We ran a photodiode's simulation (drift-diffusion, with G0W0's gap and AMSET on r2SCAN's bands) on Mg3TeO6 [R-3] (wavelength: 213, thickness: 1200, diameter: 40, bias: 3, gap: G0W0, bands: semilocal) and found that its quantum efficiency under 213 nm illumination is 0.00 % and its bandwidth-efficiency product (BEP) is 0.00 GHz.
We ran r2SCAN on intermetallic PaSc2Fe [Pnma] and found that its bulk elastic modulus is 72 GPa.
We ran r2SCAN on Tb4Zn3Al [Im-3m] (remark: 4f moments left out) and found that its magnetic moment per atom is 0.00 Bohr magnetons per atom.
When the mercury cadmium telluride Hg2CdTe3 [Cc] is calculated with r2SCAN+rVV10, the calculated energy gap is 0.06 eV.